Calculated properties

PBEsol+DMFT predicts that a Nb-on-Ta substitution (Nb_{Ta}) in SnTaHfSe₆ in No. 156 (sublattice concentration 1/4) has a largest long-lived d-shell local moment in the paramagnetic state of 0.436 μB and a maximum instantaneous local moment of a d shell of 1.775 μB. PBEsol+DMFT gives Cs2LiCrI6 in P-3m1 a largest long-lived d-shell local moment in the paramagnetic state of 3.387 μB and a maximum instantaneous local moment of a d shell of 3.564 μB.